First-principles data

orthorhombic LiFeN(100) slab [No. 31], t_film = 5.7 Å
functional: N12
remark: doubtful: it includes the strain energy of another functional's geometry
surface energy: 1.76 J/m2

Hf2Ta2C3 [R3m], (11-20) surface, 8.0 Å film
functional: PET-OMAD-S (machine-learned potential)
surface energy: 3.22 J/m2

tetragonal YNi4Sn6(001) slab [No. 121], t_film = 4.6 Å
functional: HSE12s
remark: doubtful: it includes the strain energy of another functional's geometry
surface energy: 0.99 J/m2

Ba2PbF6 [Immm], (001) surface, 12.8 Å film
functional: PBEsol+D3(BJ)
remark: doubtful: it includes the strain energy of another functional's geometry
surface energy: 0.63 J/m2

tetragonal SrCo4Ge6(001) slab [No. 121], t_film = 8.5 Å
functional: DFT-r2SCAN
surface energy: 1.18 J/m2

Ca2CdAsSb [Cmc21], (100) surface, 8.8 Å film
functional: DFT-HSE06
surface energy: 0.78 J/m2

orthorhombic SrIrIn2Ga2(001) slab [No. 51], t_film = 14.5 Å
functional: DFT-r2SCAN
surface energy: 0.84 J/m2

Zr2IrZn [P21/m], (100) surface, 10.1 Å film
functional: PET-OMat-S (machine-learned potential)
surface energy: 1.40 J/m2

trigonal NiAl5(10-10) slab [No. 164], t_film = 9.8 Å
functional: DFT-HSE06
remark: doubtful: it includes the strain energy of another functional's geometry
surface energy: 1.12 J/m2

orthorhombic Ti2VSi2Ge(010) slab [No. 65], t_film = 4.3 Å
functional: PET-OMat-S (machine-learned potential)
surface energy: 0.96 J/m2

orthorhombic Ge3C2(110) slab [No. 44], t_film = 8.1 Å
functional: DFT-r2SCAN
surface energy: 1.79 J/m2

tetragonal Pb5S3Se2(110) slab [No. 139], t_film = 12.0 Å
functional: vdW-DF2
remark: doubtful: it includes the strain energy of another functional's geometry
surface energy: 0.30 J/m2

orthorhombic MnFe7(010) slab [No. 65], t_film = 3.9 Å
functional: SevenNet-l3i5 (machine-learned potential)
surface energy: 1.55 J/m2

YbTaO4 [P2/c], (010) surface, 5.3 Å film
functional: DFT-PBEsol
surface energy: 0.69 J/m2

trigonal CoNiCu4(11-20) slab [No. 156], t_film = 3.7 Å
functional: EAM (force field)
surface energy: 1.90 J/m2

cubic HfGe(001) slab [No. 225], t_film = 21.5 Å
functional: r²SCAN+SOC
surface energy: 1.03 J/m2

cubic RhZnSb(110) slab [No. 216], t_film = 4.3 Å
functional: DFT-HSE06
remark: doubtful: it includes the strain energy of another functional's geometry
surface energy: 0.97 J/m2

orthorhombic La3Co(001) slab [No. 62], t_film = 13.0 Å
functional: SevenNet-0 (machine-learned potential)
surface energy: 0.57 J/m2

tetragonal Pd2NiAu(110) slab [No. 123], t_film = 3.9 Å
functional: DFT-r2SCAN
remark: doubtful: the run may have ended in a false, metastable or unconverged electronic or spin state
surface energy: 1.65 J/m2

orthorhombic Cu2GeS2Se(010) slab [No. 44], t_film = 16.8 Å
functional: SevenNet-0 (machine-learned potential)
surface energy: 0.27 J/m2

tetragonal Cs2CuMnCl6(100) slab [No. 139], t_film = 7.2 Å
functional: SevenNet-0 (machine-learned potential)
surface energy: 0.10 J/m2

orthorhombic Ti5Ru6Sb(001) slab [No. 71], t_film = 19.6 Å
functional: DFT-PBEsol
surface energy: 2.98 J/m2

hexagonal CaPtAs(11-20) slab [No. 187], t_film = 4.2 Å
functional: r²SCAN+SOC
remark: doubtful: it includes the strain energy of another functional's geometry
surface energy: 0.90 J/m2

orthorhombic Cd2HgS2Se(100) slab [No. 36], t_film = 18.9 Å
functional: DFT-HSE06
surface energy: 0.34 J/m2